Simulation summary

AlH(hfac) adsorbed on Al-terminated θ-CuAl2(001), hfac: hexafluoroacetylacetonate by r2SCAN+rVV10//rev-vdW-DF2 (remark: the same calculation in rev-vdW-DF2 missed its lab check) → formation energy relative to Al(s), H2O(g), CH4(g), HF(g) and H2(g) 6.74 eV
OH-covered bixbyite In2O3(111), bridging OH site density 3.4 per nm², reaction O-H* + Si2Cl6 → O-Si(SiCl3)Cl2* + HCl (first ligand exchange; SiCl3 = trichlorosilyl), 1.78 nm² cell by ωB97M-V//r2SCAN+rVV10 (remark: not checked against measurements) → adsorption energy prior to reaction, negative for binding -1.68 eV, energy of the separated products relative to the separated reactants, at the best site found -1.35 eV
amorphous indium zinc oxide with an atomic In:Zn ratio of 1:5, O atom (bonded to 1 In and 3 Zn at 1.97 to 2.17 Å), defect-free, quenched sample 1 by r2SCAN with semicore states (remark: such values missed their lab check; a learned potential made the glass) → C_Q (e²qQ/h) of ¹⁷O -1.75 MHz
ZnEt2 adsorbed on chlorinated rutile TiO2(110), with 2.6 terminal Cl and 2.6 bridging Cl per nm², coverage 0.87 per nm², intact by r2SCAN+rVV10 (remark: not checked against measurements; depends on the slab's thickness; at best metastable, as a reacted form is lower in r2SCAN+rVV10) → electronic adsorption energy ΔE_ads, exothermic negative -1.07 eV